DFT results

Formula & Theory & Result \\
\hline
Pm-3m MgAu(111) on P6/mmm FeSn(0001) & r2SCAN+rVV10 & W_sep 2.26 J/m^2; shortest distance across the interface 2.62 Å; work function of MgAu minus that of FeSn -0.42 eV \\
P4/nmm NaMgAs(101)/I4/mmm Ba2ZnN2(101) heterojunction & r2SCAN+rVV10 with HSE06 band edges & valence-band offset (NaMgAs minus Ba2ZnN2) 0.39 eV; conduction-band offset (NaMgAs minus Ba2ZnN2) 0.96 eV \\